DFT results

Calculations on the (11$\bar{2}$0) surface plane of Ba1 In1 Rh2 (R$\bar{3}$m) (4.6 Å film) with DFT-PBEsol yield a vacuum work function of 3.76 eV. With HSEsol, we obtain for the (100) surface plane of In3 Ir1 (Pnma) (11.2 Å film) a vacuum work function of 4.40 eV. With r²SCAN+D3(BJ)-ATM, we obtain for the (100) surface plane of Mg2 Sc1 Sn3 (Cmmm) (9.0 Å film) a vacuum work function of 3.89 eV. With HSE12s, we obtain for the (110) surface plane of Co1 Ru1 Y2 (Fm$\bar{3}$m) (11.8 Å film) (remark: doubtful) a vacuum work function of 3.28 eV.